Calculated properties

AgAuLa2Mg4 [Amm2], Mg-site Sn (SnMg) (next to 2 Ag, 1 Au, 5 La and 4 Mg), on 1 of 16 sublattice sites; AM05; N(E) within ~0.4 eV of EF: 0.644 states/eV per atom